Calculated properties

bare AlN(10-10) surface, ordered monolayer of the amine C8H19N (R-NH2 → RNH2*, R = octyl)
functional: rev-vdW-DF2
remark: this kind of calculation missed its lab check; at one density or more, protons moved, so the layer isn't quite the equation's product
surface coverage that minimizes the energy per molecule (out of 2.59, 3.24 and 4.32): 2.59 molecules/nm²

Cp adsorbed on Si/Ti-terminated Ti5Si3(0001)
functional: rev-vdW-DF2
remark: the program warned about an electronic state
Bader charge on the adsorbate (net): -0.69 e
work function shift on adsorption at 1 adsorbate per 1.44 nm²: -0.37 eV
largest harmonic frequency of the adsorbed species: 3153 cm⁻¹

CH3CHI adsorbed on Ru(0001) precovered with 1.3 dmpd per nm², 1.59 nm² cell, dmpd: 2,4-dimethylpentadienyl
functional: rev-vdW-DF2
remark: this method missed its lab check on clean surfaces
formation energy E$_{f}$ with respect to gaseous CH$_{4}$, HI and H$_{2}$: 0.51 eV

HfZrO4 (Pc), Ga on Hf's site next to La on Zr's site, polar orthorhombic phase, Hf and Zr in alternate (001) planes, charge -1, spin 1/2, about C1 symmetry, nucleus: Ga with 5 O at 1.89 to 2.10 Å, part of the defect, 2.69 Å from the atom with the most spin
functional: DD-PBE0 on HSE06 geometries
remark: this charge is never the stable one
⁶⁹Ga quadrupole coupling constant: 15.3 MHz
Voronoi atomic spin population ρ: -0.005 electrons

copper (Fm-3m), ordered substitutional alloy with Os occupying 1/16 of the Cu sites, Cu$_{15}$Os (charge state 0, space group Im-3m)
functional: r2SCAN
remark: good to about 1 Å³
solute-induced change in volume ΔV per atom of osmium, referenced to the pure matrix: 3.6 Å3

β-Si3N4(0001) with 6.0 NH2 and 6.0 NH per nm², band of the antisymmetric C-H stretch of CH3 bonded to C (2 modes per cell) at the reacting site after the step N-Hf(NH2)(NEtMe)2* + NH3 → N-Hf(NH2)2(NEtMe)* + HNEtMe (earlier: Hf(NEtMe)4 binds at N-H and loses NEtMe as HNEtMe, then NH3 replaces the grafted group's NEtMe with NH2, releasing HNEtMe), 1.5 nm² cell
functional: r2SCAN+rVV10
remark: not checked against measurements; the product may have lower forms
infrared intensity I$_{⊥}$ (per cell, field perpendicular to the surface plane): 10 km/mol

adsorbate-free Ag(111) surface, ordered monolayer of the sulfonic acid C10H5F17O3S (R-SO3H → RSO3* + ½ H2, R = 1H,1H,2H,2H-perfluorodecyl)
functional: r2SCAN+rVV10 on rev-vdW-DF2 geometries
remark: not checked against measurements; a small difference, which magnifies errors
incremental reaction energy per added molecule (2.32 → 2.78 nm⁻², negative if exothermic): -2.7 eV
incremental reaction energy per added molecule (2.78 → 3.47 nm⁻², negative if exothermic): -2.5 eV

β-phase Ga$_{2}$O$_{3}$(010) surface after hydroxylation, with areal densities of 5.8 nm⁻² for terminal OH and 5.8 nm⁻² for bridging OH, reaction O-SnCl3* + H2O → O-SnCl2(OH)* + HCl (co-reactant's ligand exchange; following O-H* + SnCl4 → O-SnCl3* + HCl; the grafted Sn is bonded to one O and two OH of the surface), surface cell area 1.37 nm²
functional: RPBE//r2SCAN+rVV10
remark: not checked against measurements
adsorption energy of the reactant before it reacts (negative values mean binding): -0.09 eV
ΔE$_{rxn}$ from the separated reactants to the separated products: 0.47 eV
energy change from the separated reactants to the separated products, at the energetically preferred site found: 0.30 eV

the gas-phase addition CrO2Cl2 + BCl3 → CrO(BCl2O)Cl3
functional: ωB97X-D3(BJ)
S(TS) − ΣS(isolated starting reactants) at 298 K and 1 bar for step 1 of 2 on the singlet path: -178.9 J/(mol K)
vibrational zero-point term in H(TS) − H(separated reactants) for elementary step 1 of 2 along the singlet route: 2.8 kJ mol⁻¹

bare m-HfO$_{2}$(001) surface, F atom (in C5HF6O2; bonded to C; F-C 1.32 Å; one of 2 alike) of reacted hexafluoroacetylacetone (enol) (split into C5HF6O2 (on Hf and O) and H (on O)), adsorbed at an areal density of 0.95/nm²
functional: PBEsol ΔSCF on r2SCAN+rVV10 geometries
remark: its lab check passed, but had no case like this; the surface is metastable, as it has a lower form; other products may be lower
F 1s core ionization energy (relative to the vacuum level of the surface with no adsorbate, calibrated using one experimental peak): 693.39 eV

isolated Ir atom dissolved in compacted a-SiO$_{2}$, -1 charge state, Fermi level at the middle of the gap, averaged over supercells using the most stable site in each
functional: PBEsol on r2SCAN geometries
remark: not checked against measurements; the glass is a bond-switching model
E$_{sol}$ vs. bulk Ir: 5.53 eV
insertion energy relative to an isolated Ir atom: -2.84 eV

acetylacetone (enol) adsorbed on bare monoclinic ZrO2(001), coverage 0.93 per nm², reacted: split into C5H7O2 (on Zr) and H (on O), 1 O-H bond opened
functional: ωB97M-V//r2SCAN+rVV10
remark: the surface is metastable, as it has a lower form; other products may be lower
reactive adsorption energy from the gas (negative if exothermic): -4.15 eV

amorphous In-Zn oxide (In:Zn = 1:1), O atom (bonded to 4 In; to 3 In without the defect; 2.91 Å from the defect) at interstitial H (charge -1; as H on metal; nearest metals In at 1.8 Å, Zn at 2.6 Å, In at 3.1 Å, Zn at 3.1 Å and Zn at 3.1 Å)
functional: HSE06 on r2SCAN geometries
remark: such values missed their lab check; a learned potential made the glass; usually not the lowest form at this charge
¹⁷O quadrupolar coupling constant C_Q: 3.22 MHz

first activated complex in the rupture of the Ta-O bond of the Ta$_{2}$O$_{5}$ model cluster TaO(OH)$_{2}$-OTaO(OH)$_{2}$ by the F⁻ anion in aqueous medium, 4 further explicit waters, etchant at 1 mol/L, a path on which the metal first binds the new group; at this point: Ta-F forms
functional: B3LYP-D4/C-PCM
Ta–O distance to the leaving group: 1.958 Å
imaginary frequency magnitude: 71 cm⁻¹
d(Ta–F) of the forming bond: 3.112 Å
bond angle between the attacking and departing groups: 82 °

reaction cod* → cyclo[CCH$_{2}$CH$_{2}$CHCHCH$_{2}$CH$_{2}$CH]* + H* on Ir(100), cod: 1,5-cyclooctadiene
functional: harmonic transition-state theory on r2SCAN+rVV10//rev-vdW-DF2
remark: the same calculation in rev-vdW-DF2 missed its lab check on barriers
log10 k$_{fwd}$ (s⁻¹) at 200 °C: 9.4
log10 k$_{fwd}$ (s⁻¹) at 300 °C: 10.1
log10 k$_{fwd}$ (s⁻¹) at 400 °C: 10.6
common logarithm of the rate constant of the back reaction in s⁻¹ per site, at 300 °C and unit coverages: 5.0
common logarithm of the reaction probability per molecule striking the surface from the gas at 300 °C: 0.0

silicon, N–C defect pair ($\mathrm{N_{Si}}$–$\mathrm{C_{i}}$), total magnetic moment 0 μB for q = +1 and 1 μB for q = 0
functional: HSE06
total mass-weighted distortion ΔQ (+1/0): 1.77 amu^½ Å
maximum atomic displacement between charge states +1 and 0: 0.31 Å

the reaction Hf(N(CH3)2)4(NH2)* → Hf(N(CH3)2)3(NH2)* + N(CH3)2* on Hf/N-terminated HfN(100)
functional: harmonic transition-state theory on rev-vdW-DF2
remark: this method missed its lab check on barriers
log10 k$_{fwd}$ (s⁻¹) at 200 °C: 6.8
log10 k$_{fwd}$ (s⁻¹) at 300 °C: 8.0
log10 k$_{fwd}$ (s⁻¹) at 400 °C: 8.8
common logarithm of the rate constant of the back reaction in s⁻¹ per site, at 300 °C and unit coverages: 1.7

gallium nitride, B–Li defect pair ($\mathrm{B_{Ga}}$–$\mathrm{Li_{i}}$), charge +1, Cs symmetry, local vibrational mode: the 2nd highest of 9
functional: PBEsol at r2SCAN's lattice
remark: may lie within the host's longitudinal optical band
harmonic wavenumber ν̃: 756 cm⁻¹

Al(CH$_{3}$CH(CH$_{2}$)CH$_{3}$)Br$_{2}$ adsorbed on Al-terminated D0₂₃-ZrAl$_{3}$(110)
functional: optB88-vdW//rev-vdW-DF2
remark: the same calculation in rev-vdW-DF2 missed its lab check on binding energies
G$_{ads}$ (harmonic), 10 Pa, 200 °C: -0.80 eV
G$_{ads}$ (harmonic), 10 Pa, 300 °C: -0.52 eV
G$_{ads}$ (harmonic), 10 Pa, 400 °C: -0.24 eV

tetragonal niobium trialuminide (I4/mmm), bound P–vacancy pair, with the vacancy on the Al site,, lowest in energy of the symmetry-distinct Al sites
functional: r2SCAN
remark: not checked against measurements; includes the vacancy's move to another kind of site
log10 of the vacancy concentration per host atom required to trap 50% of the P at 100 °C: -79.6
log10 of the vacancy concentration per host atom required to trap 50% of the P at 400 °C: -44.4
log10 of the vacancy concentration per host atom required to trap 50% of the P at 800 °C: -28.1

the first intermediate in the aqueous cleavage of the Si-O bond of Si(OH)3-OHf(OH)3 (a cluster model of a silicate of Hf) by F⁻, 3 further explicit waters, etchant at 1 mol/L, associative path; at this point: adduct
functional: ωB97M-V/SMD//B3LYP-D4
Si-O Wiberg bond order (bond to the leaving group): 0.74
IAO atomic charge at the Si centre: 1.88 e
IAO charge q(O) of the leaving atom: -0.98 e
Si–F Wiberg index for the newly created bond: 0.42

bare Rh(111), band of the rock of CH3 bonded to N (the 2nd highest in wavenumber of 3 such; one mode per cell) at the reacting site before the step NMe2* + H* → HNMe2 (earlier: HNMe2 dissociates at a bond to H), 1.0 nm² cell
functional: PBEsol
remark: not checked against measurements
infrared intensity I$_{⊥}$ (per cell, field perpendicular to the surface plane): 0.0 km/mol

gaseous Hf(vinyl)4, name: tetravinylhafnium
functional: CCSD(T)//ωB97X-D3(BJ)
remark: not checked against measurements
IE_v: 9.32 eV
adiabatic ionization energy (rearranged cation): 5.73 eV
EA (adiabatic): 0.36 eV
first VDE of the corresponding monoanion: 0.57 eV

O at an interstitial site in amorphous In-Ga-Zn oxide (In:Ga:Zn = 1:2:1 at. ratio), at a site where it rests at charge 0 as a peroxide ion, with O bonded to Ga at 1.93 Å, Zn at 1.99 Å, and O bonded to Ga at 1.84 Å
functional: HSE06 (relaxed in HSE06)
remark: a learned potential made the glass; not checked against measurements, and a related check on crystals missed; one site in one model
effective U parameter (correlation energy): -0.70 eV

a-Ga-Zn-O (cation ratio Ga:Zn = 5:1), Ga atom (bonded to 5 O; 3.20 Å from the defect) at interstitial H (charge -1; as a hydroxyl; nearest metals Ga at 2.4 Å, Ga at 2.6 Å, Zn at 2.7 Å, Ga at 3.0 Å and Ga at 3.2 Å)
functional: r2SCAN
remark: such values missed their lab check; a learned potential made the glass; metals trap two of the electrons; includes a lasting rearrangement of the glass
nuclear quadrupole coupling constant C_Q of ⁷¹Ga: 6.1 MHz
EFG asymmetry parameter η: 0.85

tungsten (Im-3m), ordered substitutional alloy with Zn occupying 1/16 of the W sites, uncharged W$_{15}$Zn ordered cell, symmetry Pm-3m, pulled along [100] under uniaxial stress
functional: PBEsol
σ$_{true}$ at 15% tensile strain: 23.5 GPa
σ$_{true}$ at 17.5% tensile strain: 20.9 GPa

reaction of SnHCl with H$_{2}$ to form SnH$_{2}$ and HCl in the gas phase
functional: transition-state theory with Eckart tunneling on ωB97M-V//ωB97X-D3(BJ)
remark: this method missed its lab check on rates
log₁₀ of the rate coefficient in cm³ molecule⁻¹ s⁻¹ at 100 °C in the high-pressure limit: -27.5
log₁₀ of the rate coefficient in cm³ molecule⁻¹ s⁻¹ at 200 °C in the high-pressure limit: -24.1
log₁₀ of the rate coefficient in cm³ molecule⁻¹ s⁻¹ at 300 °C in the high-pressure limit: -21.9
log₁₀ of the rate coefficient in cm³ molecule⁻¹ s⁻¹ at 400 °C in the high-pressure limit: -20.4

Ga/Ta-substituted SrZrO$_{3}$ in the perovskite structure (1 Zr-site Ga and 1 Zr-site Ta per 8 f.u.), most stable of the configurations tested, unstressed P-1 structure
functional: HSE06 on r2SCAN+rVV10 geometries
remark: not checked against measurements
theoretical E$_{gap}$: 4.9 eV

ZrO$_{2}$:Sn (Pca2₁, Sn on 6.25% of cation sites), biaxially strained (0%) (111) film, single Zr$_{30}$Sn$_{2}$O$_{64}$ SQS, coherent polarization reversal by exchange of the polar and nonpolar spacer layers
functional: r2SCAN+rVV10
saddle-point volume per cation site: 33.94 Å3
theoretical E$_{gap}$ (at the transition state): 4.5 eV

a-In-Ga-O (cation ratio In:Ga = 1:2), O atom (neighbours In at 2.08 Å (which has 5 O), In at 2.09 Å (5 O), In at 2.15 Å (5 O)), pristine structure from quench run 3, 1 eV line broadening, absolute energy scale set by the measured peak of ZnO
functional: r2SCAN with half a core hole
remark: not checked against measurements; a learned potential made the glass
absolute height of the 1st of 5 peaks in the oxygen K-edge absorption spectrum: 1.08 Mb
oxygen K-edge photoabsorption cross section at peak 2 of 5: 0.75 Mb
O K-edge NEXAFS cross section at the 3rd of 5 maxima: 0.83 Mb
O K-edge absorption cross section at the 4th of 5 peaks: 0.72 Mb
O K-edge absorption cross section at the 5th of 5 peaks: 0.47 Mb

gaseous SiMe3(dmae), name: (2-dimethylaminoethoxy)trimethylsilane
functional: binary-encounter-Bethe (BEB) theory on G0W0 levels//ωB97X-D3(BJ)
remark: not checked against measurements
electron energy E$_{max}$ at peak ionization cross section: 74 eV

amorphous SiO2 with 4.1 OH per nm², C atom (in a molecule with no bond to the surface; bonded to O and 3 C) of intact adsorbed tBuOH, coverage 0.69 per nm²
functional: HSE06 ΔSCF on r2SCAN+rVV10 geometries
remark: not checked against measurements; one small patch, and a learned potential made the glass; the surface is metastable, as it has a lower form
core-level C 1s binding-energy shift (relative to C bonded to O and 3 C in gaseous tBuOH): 0.13 eV